DFT results

compound; space group; system; functional; remark; result
Ruddlesden–Popper V₃Sr₄O₁₀(001) surface; -; top layer O, then Sr; DFT-r2SCAN; -; magnetic moment within the atomic spheres of the uppermost V atoms 0.82 μ_B
Ir₂CeSi(101) surface; I4₁/amd; top layer Ce, then Ir, Si, Ir and Ce; DFT-r2SCAN; -; magnetic moment within the atomic spheres of the uppermost Ce atoms 0.92 μ_B
Ga₂Zr₃(201) surface; P4/mbm; top layer Ga, then Zr; DFT-r2SCAN; -; magnetic moment within the atomic spheres of the uppermost Zr atoms 0.04 μ_B
RhY₂SrO₆(010) surface; P2₁/c; top layer O, then O, O and Y; DFT-r2SCAN; -; magnetic moment within the atomic spheres of the uppermost Rh atoms 0.43 μ_B
Ni₃Sb₄O₆F₆(100) surface; I-43m; top layer half a layer of O₂F₂, then 2 Sb; r²SCAN+U; -; magnetic moment within the atomic spheres of the uppermost Ni atoms 1.70 μ_B
FeTaO4; P2/c; (001) surface, ending in 2 O over FeTa; r²SCAN+U; -; magnetic moment within the atomic spheres of the uppermost Fe atoms 3.88 μ_B
RuSnFeO₆(100) surface; P4₂nm; top layer 3 O, then FeSnRu; DFT-r2SCAN; -; "magnetic moment within the atomic spheres of the uppermost Fe atoms 3.55 μ_B; magnetic moment within the atomic spheres of the uppermost Ru atoms 0.09 μ_B"
WTiCoO₆(10-12) surface; P-31c; top layer 2 O, then 2 O and TiW; r²SCAN+U; -; magnetic moment within the atomic spheres of the uppermost Co atoms 2.58 μ_B
brownmillerite-type GaMnCa₂O₅(010) surface; Ima2; top layer half a layer of O, then O; DFT-r2SCAN; -; magnetic moment within the atomic spheres of the uppermost Mn atoms 3.02 μ_B
CoNbP(001) surface; Pnma; top layer Nb, then P; DFT-r2SCAN; -; magnetic moment within the atomic spheres of the uppermost Co atoms 0.94 μ_B
PdCoTi₂(100) surface; P4/mmm; top layer half a layer of Ti, then CoPd; DFT-r2SCAN; -; magnetic moment within the atomic spheres of the uppermost Co atoms 0.42 μ_B
Zr3Fe; C2/m; (100) surface, ending in Zr over 2 Zr; DFT-r2SCAN; -; magnetic moment within the atomic spheres of the uppermost Fe atoms 1.36 μ_B
L10 PtV(001) surface; -; top layer half a layer of Pt, then V; DFT-r2SCAN; -; magnetic moment within the atomic spheres of the uppermost V atoms 1.52 μ_B
CrMg₅S₆(111) surface; C2/m; top layer Mg₂S₂, then MgCrS₂; DFT-r2SCAN; -; magnetic moment within the atomic spheres of the uppermost Cr atoms 3.39 μ_B
litidionite (CuNaKSi₄O₁₀); -; (001) surface plane, top layer 2 O, then NaCu; DFT-r2SCAN; -; magnetic moment within the atomic spheres of the uppermost Cu atoms 0.63 μ_B
CrLaOS₂(100) surface; Pnma; top layer S, then Cr; DFT-r2SCAN; -; magnetic moment within the atomic spheres of the uppermost Cr atoms 2.76 μ_B
C₈H₁₂MnN₁₀O₂(010) surface; Cc; top layer H, then H, 2 H, C₂N (out of C₂ON₃), N, H, C, CN, H, ON₂ (out of C₂ON₃) and H; r²SCAN+rVV10; -; magnetic moment within the atomic spheres of the uppermost Mn atoms 4.05 μ_B
V₅Te₈(20-1) surface; C2/m; top layer half a layer of V, then Te; r²SCAN+rVV10; -; magnetic moment within the atomic spheres of the uppermost V atoms 2.33 μ_B
iron dinitride(100) surface; Pnnm; top layer N, then Fe; DFT-r2SCAN; -; magnetic moment within the atomic spheres of the uppermost Fe atoms 2.52 μ_B
manganese metasilicate(001) surface; Pbcn; top layer O, then SiO; r²SCAN+U; -; magnetic moment within the atomic spheres of the uppermost Mn atoms 3.98 μ_B
NiS₃O₉(010) surface; Cc; top layer half a layer of Ni, then O; r²SCAN+U; -; magnetic moment within the atomic spheres of the uppermost Ni atoms 1.71 μ_B
Co₂CaF₆(10-10) surface; P-31m; top layer CoF₂, then CaF₂; r²SCAN+U; -; magnetic moment within the atomic spheres of the uppermost Co atoms 2.50 μ_B
Mn₃C₂(10-11) surface; R-3c; top layer Mn, then C, Mn and C; DFT-r2SCAN; -; magnetic moment within the atomic spheres of the uppermost Mn atoms 2.90 μ_B
Cr₂Cs₆O₇(10-2) surface; P2₁/c; top layer CsO, then Cs; r²SCAN+U; The ionisation energy lies outside the usual range, so it may be wrong; magnetic moment within the atomic spheres of the uppermost Cr atoms 1.47 μ_B
V₂O₅H₂(001) surface; C2/m; top layer H, then O; r²SCAN+U+rVV10; -; magnetic moment within the atomic spheres of the uppermost V atoms 0.80 μ_B
CoBaN₃(001) surface; C2/m; top layer N, then N and Ba; DFT-r2SCAN; -; magnetic moment within the atomic spheres of the uppermost Co atoms 1.05 μ_B
Ni3Pt; P4/mmm; (100) surface, ending in half a plane of Ni over NiPt; DFT-r2SCAN; -; magnetic moment within the atomic spheres of the uppermost Ni atoms 1.04 μ_B
V₂AlO₄(110) surface; I4₁/amd; top layer half a layer of Al, then V₂O₄; DFT-r2SCAN; -; magnetic moment within the atomic spheres of the uppermost V atoms 1.45 μ_B
trirutile nickel antimonate(110) surface; -; top layer 3 O, then Ni₂Sb₄O₆; r²SCAN+U; -; magnetic moment within the atomic spheres of the uppermost Ni atoms 1.67 μ_B
MnCo2Al3; P4/mmm; (100) surface, ending in half a plane of MnCo2 over 3 Al; DFT-r2SCAN; -; "magnetic moment within the atomic spheres of the uppermost Mn atoms 4.11 μ_B; magnetic moment within the atomic spheres of the uppermost Co atoms 1.49 μ_B"
dimanganese arsenide(101) surface; P4/nmm; top layer Mn, then Mn and As; DFT-r2SCAN; -; magnetic moment within the atomic spheres of the uppermost Mn atoms 3.87 μ_B
β-rhenium tetrachloride(011) surface; -; top layer Cl, then Cl, Cl and Cl; r²SCAN+rVV10; -; magnetic moment within the atomic spheres of the uppermost Re atoms 1.26 μ_B